Si(100)-(2×1), with one H on each dimer atom, then modified (H replaced by I: 0.8 per nm²), recoil ejection of I from the surface, kick along the outward normal to the I atom, which has 1 I-Si bond to the surface and is outermost, 1.18 nm² cell at 0 K, one trajectory after a recoil of 4.331 eV by r²SCAN molecular dynamics -> highest force resisting the escape of I from the surface 1.94 eV/Å, outward z-displacement of I at max. force 0.91 Å, exit angle relative to the surface normal as the iodine breaks free 20 °, parallel kinetic energy E∥ of I on clearing the surface 0.08 eV, slab KE as I clears the surface 0.46 eV, maximum substrate atom displacement at the moment of I escape 0.29 Å
gaseous Ta(OMe), name: methoxotantalum by binary-encounter-Bethe (BEB) theory on G0W0 levels//ωB97X-D3(BJ) (remark: not checked against measurements) -> electron-impact TICS at 50 eV 12.2 Å², electron-impact TICS at 70 eV 12.2 Å², electron-impact TICS at 100 eV 11.5 Å², electron-impact TICS at 200 eV 8.80 Å², electron-impact TICS at 500 eV 5.08 Å², electron-impact TICS at 1000 eV 3.07 Å²